We ran r²SCAN+rVV10 on Fe2BiNbO6 (R3, no. 146) and found that its E_form is -1.8 eV atom⁻¹.